Q: What does r²SCAN+rVV10//rev-vdW-DF2 give for the reaction Co(acac)* → Co(CH3C(O)CHC(CH2)O)* + H* on Si-terminated CoSi2(111) (acac: acetylacetonate) (remark: the same calculation in rev-vdW-DF2 missed its lab check)?
A: The energy barrier for the surface reaction from the adsorbed initial state is 1.05 eV.

Q: What does LDA give for wurtzite GaN doped with 25% La on the cation sites (stress-free, one quasi-random Ga36La12N48 cell, lowest unconstrained path found for polarization reversal in 48 formula units) (remark: not checked against measurements)?
A: The barrier height for polarization switching is 56.5 meV per formula unit.